1. SrPtH4 [No. 71]: PET-OMat-S+D3(BJ) (machine-learned potential) G_Hill 22.79 GPa, E_Hill 59.08 GPa, Poisson's ratio (Hill) 0.296, longitudinal sound velocity v_l (polycrystalline) 3.424 km/s, speed of sound (shear waves, polycrystal) 1.843 km/s, θ_D from the mean sound velocity 268.9 K